Calculated properties

Crystal & Symmetry & System & experimental value & Functional & Result \\
\hline
tetragonal FeNi2Pd & P4/mmm & - & - & DFT-PBEsol & electron-phonon resistivity at room temperature along the direction of highest conductivity 2.56 μΩ cm; average phonon-limited current spin polarization 91 %; abs(mean current spin polarization), e–ph scattering only 91 %; maximum spin polarization of the phonon-limited current over all directions 91 % \\
Ni5Pd3O12 & R3 & gap: HSE06, wavelength: 328, period: 90, width: 27, height: 135 & - & r2SCAN+U with the gap of HSE06, with independent particles & optical constant n of the film at a wavelength of 328 nm 3.32; film extinction coefficient at 328 nm 1.89 \\
Nb2V4O9 & P-1 & - & - & r2SCAN+DMFT at 600 K with no U on the anions & E(α = 5 μm⁻¹) in DMFT (insulator) 1.3 eV; solar-weighted absorptance of the 200-nm-thick insulator film from dynamical mean-field theory 76 %; α_DMFT(λ = 633 nm) 12.4 per μm; DMFT-calculated reflectivity R at λ = 633 nm 22 % \\
cubic LuHO & F-43m & - & - & DFT-r2SCAN & high-frequency dielectric constant ε∞ (r2SCAN) 4.60 \\
tetragonal Li5Ti8O16 & P-42m & - & - & DFT-r2SCAN & ρ 4.08 g/cm^3; cohesive energy 6.13 eV per atom; N(EF) 0.34 per eV per atom \\
rhombohedral Ge3Ir2Te3 & R-3 & - & - & DFT-r2SCAN & bulk modulus 105 GPa \\
AlMoO4 & C2/m & - & - & r2SCAN with independent particles and G0W0's gap & variation of the optical absorption onset with polarisation 1.12 eV; high-frequency dielectric constant ε∞ in the independent-particle approximation 5.91; maximum theoretical power conversion efficiency (PCE) of a solar absorber layer 500 nm thick 9.7 %; α at λ = 589 nm 0.00 per μm \\
Cd2In6Sn2AsP9 & C2 & - & - & r2SCAN+rVV10 & net magnetization 0.00 μ_B/atom \\
half-Heusler ZrIrSb & - & carriers: holes & - & PBEsol, with the gap widened to HSE06's & electronic dielectric constant with a scissor shift to the HSE06 band gap 13.6; static permittivity εs (HSE06-corrected band gap) 19.6 \\
hexagonal CaSe & P63/mmc & - & - & DFT-r2SCAN & mean atomic volume 26.5 Å³/atom \\
VO2(B) & - & (100)-oriented surface & VO2 (P21/c): work function 4.81 eV & DFT-r2SCAN & workfunction 5.22 eV \\
monoclinic La4IrO7 & C2/m & - & - & DFT-r2SCAN & ρ 7.66 g/cm^3; formation energy ΔEcp relative to the most competing phases 60 meV/atom; cohesive energy 6.71 eV per atom; N(EF) 0.17 per eV per atom \\
(100)-oriented tetragonal CaTa2O6 surface & P42/mnm & - & - & DFT-r2SCAN & E_vac − E_VBM 7.79 eV \\
orthorhombic Y7In3N2 & Cmmm & - & - & DFT-r2SCAN & average interband ε2 from 800 to 2500 nm 17.3; average C_abs/V of a small sphere in water (λ = 700–1350 nm) 4.1 μm² per μm³; average C_abs/V of a small sphere in water (λ = 400–700 nm) 16.5 μm² per μm³ \\
tetragonal TiWO5 & P4/n & - & - & r2SCAN+U & G 39 GPa; elastic modulus 85 GPa \\
rhombohedral ScSbTe3 & R3m & temperature: 300, bands: hse06, carriers: holes, doping: 19 & - & strained cells' levels (r2SCAN, without spin-orbit coupling) & deformation potential constant for holes 3.5 eV \\